First-principles data

When orthorhombic Y$_{2}$W$_{3}$O$_{12}$ (Pbcn) is calculated with r2SCAN meta-GGA, the avg. Bader charge (Y) is 2.37 e, the avg. Bader charge (W) is 3.00 e and the avg. Bader charge (O) is -1.14 e.
We ran r2SCAN+rVV10 on C16H13IOSe (P-1) and found that its avg. Bader charge (C) is 0.00 e, its avg. Bader charge (H) is 0.05 e, its avg. Bader charge (O) is -1.14 e, its avg. Bader charge (Se) is 0.30 e and its avg. Bader charge (I) is 0.18 e.
We ran r2SCAN meta-GGA on orthorhombic Ga1 Mn1 S4 Sc1 (Pnma) and found that its avg. Bader charge (Mn) is 1.31 e, its avg. Bader charge (Sc) is 1.91 e, its avg. Bader charge (Ga) is 1.33 e and its avg. Bader charge (S) is -1.14 e.
We ran r2SCAN meta-GGA on orthorhombic Cu4 Ga4 Sc3 (Immm) and found that its avg. Bader charge (Sc) is 1.56 e, its avg. Bader charge (Cu) is -0.49 e and its avg. Bader charge (Ga) is -0.68 e.
When orthorhombic B6 Nb1 Ti2 V2 (Cmmm) is calculated with r2SCAN meta-GGA, the avg. Bader charge (Ti) is 1.40 e, the avg. Bader charge (Nb) is 1.45 e, the avg. Bader charge (V) is 0.98 e and the avg. Bader charge (B) is -1.03 e.
We ran r2SCAN meta-GGA on monoclinic As2 O6 Ti1 Zn1 (Pm) and found that its avg. Bader charge (Zn) is 1.39 e, its avg. Bader charge (Ti) is 2.33 e, its avg. Bader charge (As) is 1.81 e and its avg. Bader charge (O) is -1.22 e.
We ran r2SCAN meta-GGA on orthorhombic Ir1 Sc2 (Pnma) and found that its avg. Bader charge (Sc) is 1.48 e and its avg. Bader charge (Ir) is -2.96 e.
We ran r2SCAN meta-GGA on Sr2CuInO3S (P4/nmm) and found that its avg. Bader charge (Sr) is 1.58 e, its avg. Bader charge (Cu) is 0.42 e, its avg. Bader charge (In) is 1.87 e, its avg. Bader charge (O) is -1.43 e and its avg. Bader charge (S) is -1.17 e.
We ran r2SCAN meta-GGA on Pd6AuH3 (P1) and found that its avg. Bader charge (Pd) is 0.07 e, its avg. Bader charge (Au) is -0.19 e and its avg. Bader charge (H) is -0.09 e.
We ran r2SCAN+U on Np(PO4)Cl (C2/m) and found that its avg. Bader charge (Np) is 2.68 e, its avg. Bader charge (P) is 3.89 e, its avg. Bader charge (O) is -1.49 e and its avg. Bader charge (Cl) is -0.63 e.
We ran r2SCAN+rVV10 on rhombohedral Cl2 Cs1 I1 (R$\bar{3}$m) and found that its avg. Bader charge (Cs) is 0.89 e, its avg. Bader charge (I) is 0.28 e and its avg. Bader charge (Cl) is -0.59 e.
We ran r2SCAN meta-GGA on rhombohedral Ca1 Ga4 Ir1 Rh2 (R$\bar{3}$m) and found that its avg. Bader charge (Ca) is 1.39 e, its avg. Bader charge (Rh) is -0.85 e, its avg. Bader charge (Ir) is -1.01 e and its avg. Bader charge (Ga) is 0.33 e.